Simulation summary

When an O atom (neighbours Zn at 2.00 Å (which has 4 O), Zn at 2.02 Å (4 O), Zn at 2.08 Å (4 O), In at 2.15 Å (5 O); 2.62 Å from the defect) at interstitial H (charge -1; as H on metal; nearest metals Zn at 1.8 Å, In at 1.9 Å, Zn at 2.7 Å, Ga at 2.7 Å and In at 2.8 Å) in amorphous InGaZnO4 of low density (5.24 g/cm³) is calculated with HSE06 ΔSCF on r²SCAN geometries (remark: not checked against measurements; a learned potential made the glass; usually not the lowest form at this charge; includes a lasting rearrangement of the glass; without the cell's charged background, about 0.2 eV higher per unit of positive charge), the O 1s XPS binding energy shift vs. the mean over O atoms in the defect-free film is -0.75 eV. When an O atom (in a molecule with no bond to the surface; bonded to H and C; donating an H bond to O) of intact adsorbed EtCOOH on α-cristobalite SiO2(101) with 4.9 single silanols per nm² (coverage 0.61 per nm²) is calculated with PBEsol ΔSCF on r²SCAN+rVV10 geometries (remark: not checked against measurements), the core-level O 1s binding-energy shift (relative to O bonded to H and C in gaseous EtCOOH) is -0.72 eV.